Within LAK ΔSCF on r2SCAN geometries, an O atom (neighbours Ga at 1.97 Å (which has 5 O), In at 2.13 Å (6 O), In at 2.13 Å (6 O), In at 2.60 Å (5 O); 2.71 Å from the defect) at an O vacancy holding two H (charge 0; as two H on metals; the missing O was bonded to 4 In; nearest metals In at 2.1 Å, In at 2.2 Å, In at 2.4 Å, In at 2.6 Å and In at 3.8 Å) in amorphous In-Ga-Zn-O (In:Ga:Zn = 3:1:1) (remark: not checked against measurements; a learned potential made the glass; the structure isn't a minimum in HSE06) is found to have an O 1s binding energy relative to the average for oxygen in the defect-free film of -0.43 eV.